Computed values

At the r2SCAN level, the (10-10) surface of Pb6Se5Te [P-3m1] (3.8 Å film) shows a surface energy of 0.4 J/m2. According to HSE06, the (110) Ag5ZrMg4 surface [P4/mmm] (slab thickness = 6.8 Å) has a calculated band gap of 0.0 eV. According to PBEsol, a neutral P vacancy (VP) (site 1 of 7) in Al2Ga4InP7 [R3m] (42-atom simulation cell) (remark: doubtful: it relaxed to a cell whose proportions differ from the given one's by over 8%) has a net spin moment of the cell of 0.874 μB and a largest spin moment on one atom of 0.070 μB. At the r2SCAN level, Zn3Ta [P4/mmm] shows a density of states within about 0.4 eV of the Fermi level of 0.232 states/eV per atom. At the SevenNet-l3i5 (machine-learned potential) level, CdLiCsO2 [C2/m] shows a shear modulus (Hill average) of 16.67 GPa, a Young's modulus (Hill average) of 43.77 GPa, a Poisson's ratio (Hill average) of 0.312, a longitudinal speed of sound in a polycrystal of 3.457 km/s, a transverse speed of sound in a polycrystal of 1.805 km/s and an elastic Debye temperature of 227.5 K. At the MS0 level, the (110) CuAuTiHf surface [P4mm] (slab thickness = 11.6 Å) (remark: doubtful: it includes the strain energy of another functional's geometry) shows a surface energy of 1.8 J/m2. According to optB88-vdW, neutral antisite Ir on the Ru sublattice (IrRu) in SnIrRuTi [I-4m2] (32-site supercell, all Δμ = 0 relative to the elemental phases) (remark: doubtful: it includes the strain energy of another functional's geometry) has a defect formation energy of -0.1 eV. At the HSE06 level, the (010) WTa surface [P-1] (slab thickness = 10.5 Å) shows a density of states within about 0.2 eV of the Fermi level of 0.611 states/eV per atom. According to PBEsol, the (010) surface of Fe2CoNi3 [Cmmm] (20.9 Å film) has a net moment of 1.5 μB/atom. According to HSE06, a neutral Se vacancy (site 4 of 5) in a sheet of TiSn4S5Se5 (30-atom cell) has a calculated widest gap near the Fermi level of 1.012 eV and a calculated gap between filled and empty levels of 1.012 eV. At the r2SCAN level, the (010) ordered GaP0.6Sb0.4 surface [Imm2] (slab thickness = 10.1 Å) shows a surface energy of 0.6 J/m2. According to r2SCAN, the (110) B1 lead monotelluride surface (slab thickness = 11.4 Å) has a mean distance to the nearest neighbour of 3.151 Å, a distance between the film's outermost nuclei of 9.204 Å and a shortest distance between two atoms of 3.094 Å. At the r2SCAN level, neutral H in an interstitial position (H(i)) in MnMo5Nb6 [Immm] (24-atom simulation cell) shows a density of states within about 0.4 eV of the Fermi level of 0.608 states/eV per atom. According to PBEsol, the (101) In4TaTi5 surface [P4/mmm] (slab thickness = 11.7 Å) has a density of states within about 0.2 eV of the Fermi level of 1.120 states/eV per atom. At the EAM (force field) level, Au4Ag2Pt9 [P-1] shows a transverse speed of sound in a polycrystal of 1.480 km/s and an elastic Debye temperature of 199.6 K. At the r2SCAN level, ZnPt2SrGe [I-4m2] shows an energy of formation of -0.8 eV/atom. According to SevenNet-0 (machine-learned potential), a neutral Ni vacancy in LuNi4Cd [F-43m] (24-atom cell, from the pure elements) has a defect formation energy of 1.3 eV. At the HSE06 level, a neutral Hf vacancy (VHf) in GaPt6Hf [P4/mmm] (32-site supercell, all Δμ = 0 relative to the elemental phases) (remark: doubtful: it includes the strain energy of another functional's geometry) shows a defect formation energy of 6.2 eV. At the r2SCAN level, Ag5MgSr [I-4m2] shows a volume of 21 Å³/atom. At the r2SCAN level, a neutral Cr-on-N antisite in Cr3N [P312] (24-atom cell, N-rich) (remark: doubtful) shows a defect formation energy of 6.0 eV. According to optB88-vdW, neutral antisite Sb on the Au sublattice (SbAu) in InAuSb [F-43m] (48-atom simulation cell) has a density of states within about 0.4 eV of the Fermi level of 0.496 states/eV per atom. At the r2SCAN level, the (10-10) Al3AgSc3Ge2 surface [P-62m] (slab thickness = 17.5 Å) shows a density of states within about 0.2 eV of the Fermi level of 0.467 states/eV per atom. According to r2SCAN, a neutral Pt vacancy (site 4 of 4) in Pt4NiCuAl9 [P1] (45-atom cell) has a density of states within about 0.4 eV of the Fermi level of 0.421 states/eV per atom. At the HSE06 level, a (110) slab of Zn2ZrMg (thickness of about 12 Å, with substitution of the outermost Mg by Ag) shows a work function of 4.3 eV. According to GAM, an In dopant on a Sn site (InSn) in SnTiS4 [Pnc2] (site fraction 1/4) has a density of states within about 0.4 eV of the Fermi level of 0.398 states/eV per atom. According to PBEsol, the (010) surface of InBiTe [Pnma] (8.9 Å film) has a calculated band gap of 0.0 eV. According to PBEsol+DMFT, RuAgKF6 [P312] has a largest lasting moment of a d shell in the paramagnet of 1.874 μB and a largest instantaneous moment of a d shell of 2.083 μB. At the mBEEF level, CdCa2SbBr3 [P4/mmm] shows a reflectance at 589 nm of 19.49 %, a refractive index at 589 nm of 2.341, an extinction coefficient at 589 nm of 0.685, a refractive index at 193 nm of 1.813 and an extinction coefficient at 193 nm of 1.026. According to PET-OMat-S (machine-learned potential), InPd2SrSi [P4/nmm] has an elastic constant C44 of 32.43 GPa and a Poisson's ratio (Hill average) of 0.348. According to HSE06, a Sb dopant on a Nb site (SbNb) in A15 IrNb3 (site fraction 1/24) has a substitution energy of 0.7 eV. According to r2SCAN, Nb3Ti [Fm-3m] has a density of states within about 0.2 eV of the Fermi level of 1.710 states/eV per atom and a mean Fermi velocity of 4.197 10⁵ m/s. At the HSE06 level, a Sn dopant on an As site (SnAs) (next to 1 Al, 1 Ga and 2 In) in AlGaInAs3 [C2] (site fraction 1/18) shows a substitution energy of 2.1 eV.